DFT results

CsBe4P3 [P4/mmm], at 4 GPa
functional: HISS
computed smallest direct gap: 1.692 eV

CdZn4STe4 [I-4], on the lattice of MgZn4STe4
functional: PBEsol+D3(BJ)
computed smallest direct gap: 1.053 eV